First-principles data

crystal  space group  method  V/N [Å^3/atom]
tetragonal AgZn₂InO₄  I4̄2m  PBEsol+D3(BJ)  13.5